{"compound": "pristine W(110)", "system": "HfCl4 adsorbed on a full inhibitor layer of pinacolborane (bound by HBpin → BC6H12O2* + ½ H2; 2.7 per nm²), 1.48 nm² surface unit cell", "method": "r²SCAN+rVV10", "remark": "it binds more strongly between the inhibitors", "closest Cl···H contact, Cl of the molecule to H of an inhibitor [Å]": 2.93, "z-position of the precursor Hf relative to the top heavy atom of the undisturbed layer [Å]": 2.4, "net Bader charge of the adsorbed molecule [e]": -0.08}
{"compound": "bare Mo(110)", "system": "MoCl5 adsorbed on a full inhibitor layer of benzenethiol (bound by PhSH → C6H5S* + ½ H2; 2.0 per nm²), less one molecule per cell,, 1.54 nm² cell", "method": "optB88-vdW//r²SCAN+rVV10", "remark": "not checked against measurements; its electronic state is in doubt", "molecular adsorption energy (negative if bound) [eV]": -6.41}
{"compound": "amorphous HfO₂ film surface with an areal OH density of 6.7/nm²", "system": "ZrCl4 adsorbed on a full inhibitor layer of (dimethylamino)trimethylsilane (bound by SiMe3(NMe2) + H* → SiC3H9* + C2H7N; 2.5 per nm²), less one molecule per cell,, 1.19 nm² surface unit cell", "method": "ωB97M-V//r²SCAN+rVV10", "remark": "not checked against measurements; one patch of a glass that a learned potential made", "molecular adsorption energy (negative if bound) [eV]": -2.44}
{"compound": "TiN(100) (clean surface)", "system": "reaction [CH3O]* + Mo(CO)6 → [CH3O]Mo(CO)5* + CO at a full inhibitor layer of trimethoxy(propyl)silane (bound by Si(nPr)(OMe)3 → SiC5H13O2* + CH3O*; 1.7 per nm²), less one molecule per cell,, 10 Pa gas pressure, 1.78 nm² cell", "method": "transition-state theory on rev-vdW-DF2//r²SCAN+rVV10", "remark": "not checked against measurements; an upper limit; other bonds change too; with estimated vibrations", "log10 of the net rate per site in s⁻¹ at 150 °C, ignoring competing reactions": 2.9, "log10 of the net rate per site in s⁻¹ at 250 °C, ignoring competing reactions": 2.8, "log10 of the net rate per site in s⁻¹ at 350 °C, ignoring competing reactions": 2.8}
{"compound": "pristine Cu(111)", "system": "reaction Ru(tmm)(CO)3 → Ru(tmm)(CO)2* + CO* (Ru(tmm)(CO)3 = tricarbonyl(trimethylenemethane)ruthenium) at a full inhibitor layer of 1,3-diisopropylimidazol-2-ylidene (bound by IiPr → IiPr*; 1.3 per nm²), 1.48 nm² surface unit cell", "method": "rev-vdW-DF2//r²SCAN+rVV10", "remark": "not checked against measurements; the inhibitors move aside, over an unknown barrier; the top may be a constrained point on the way into the layer", "saddle-point energy relative to the isolated reactants [eV]": 0.70, "shift of the transition-state energy by the inhibitor, inhibited less uninhibited surface, each at its best site [eV]": 0.75}
{"compound": "bare Ru(10-10)", "system": "full inhibitor layer of (dimethylamino)trimethylsilane (bound by SiMe3(NMe2) → SiC5H14N* + ½ H2), 0.92 nm² cell, 2.2 molecules per nm²", "method": "rev-vdW-DF2//r²SCAN+rVV10", "remark": "r2SCAN+rVV10 missed its lab check on layers' densities and losses; its electronic state is in doubt", "mean reaction energy per molecule [eV]": -1.00}
{"compound": "rutile SnO₂(110) with 4.7 nm⁻² terminal OH and 4.7 nm⁻² bridging OH", "system": "reaction O-H* + RuCp2 → O-Ru(C5H5)* + CpH (RuCp2 = bis(cyclopentadienyl)ruthenium), 1.29 nm² surface unit cell", "method": "r²SCAN+rVV10", "remark": "other bonds change too; sensitive to the slab's thickness", "Bader partial charge on the reacting H atom in the transition-state structure [e]": 0.15, "Bader partial charge on the reacting Ru atom in the transition-state structure [e]": 0.80}
{"compound": "bare NiSi(010), in the setting Pnma, whose b is the shortest axis", "system": "reaction HfCp(NMe2)3 → Hf(NMe2)3* + C5H5* (with further changes of bonds; HfCp(NMe2)3 = (cyclopentadienyl)tris(dimethylamido)hafnium), 1.13 nm² cell, gas at 10 Pa", "method": "transition-state theory on r²SCAN+rVV10", "remark": "this method missed its lab check on sticking probabilities; a lower path may exist; crowded by its periodic images; other bonds change too; the product can fall back, so it assumes a further step that takes 1 s; the slab has a lower form; with estimated vibrations", "log10 of the net rate per site in s⁻¹ at 150 °C, ignoring competing reactions": -7.3, "log10 of the net rate per site in s⁻¹ at 250 °C, ignoring competing reactions": -3.8, "log10 of the net rate per site in s⁻¹ at 350 °C, ignoring competing reactions": -2.4, "log10 of the net rate per site in s⁻¹ at 450 °C, ignoring competing reactions": -4.6}
{"compound": "amorphous MoO3 with 4.1 OH per nm² (a model of molybdenum's native oxide), carrying the product of Mo(MeCp)(CO)2(NO) → Mo(MeCp)(CO)(NO)* + CO", "system": "H2 adsorbed, 1.46 nm² cell", "method": "optB88-vdW//r²SCAN+rVV10", "remark": "not checked against measurements; one patch of a glass that a learned potential made; the precursor's own reaction is doubtful", "molecular adsorption energy (negative if bound) [eV]": -0.11}
{"compound": "Si(100)-(2×1), with one OH and one H on each dimer, and every OH on the same side of the row", "system": "reaction Ru(dmbd)(CO)3 → Ru(dmbd)(CO)2* + CO (Ru(dmbd)(CO)3 = tricarbonyl(2,3-dimethylbutadiene)ruthenium), 1.18 nm² cell", "method": "optB88-vdW//r²SCAN+rVV10", "remark": "not checked against measurements", "adsorbed-product state energy with respect to the isolated reactants [eV]": 0.62, "energy of the separated products relative to the separated reactants [eV]": 0.75, "energy required to desorb the gaseous product [eV]": 0.14}
{"compound": "a-Si₃N₄ with 4.3 F/nm² and 4.3 NH/nm²", "system": "bis(ethylbenzene)molybdenum adsorbed, 1.16 nm² surface unit cell", "method": "r²SCAN+rVV10", "remark": "crowded by its periodic images; one patch of a glass that a learned potential made; the slab has a lower form", "difference in cell dipole moment, after minus before adsorption (positive if its positive end points outward) [e Å]": 0.10, "shift in the adsorption energy due to zero-point vibrations [eV]": 0.02, "harmonic ΔS of adsorption at 250 °C and 1 bar [J/(mol K)]": -191}
{"compound": "SiO₂(101) (α-cristobalite, NH₂ coverage 4.9 nm⁻²)", "system": "reaction N-H* + MoOCl4 → N-MoCl4(OH)*, 1.63 nm² surface unit cell", "method": "r²SCAN+rVV10", "remark": "includes a surface proton's move; other bonds change too; the slab has a lower form; the surface is metastable, as it has a lower form", "H–O bond length of the newly formed bond in the product [Å]": 0.97, "Mo–N bond length of the newly formed bond in the product [Å]": 1.90}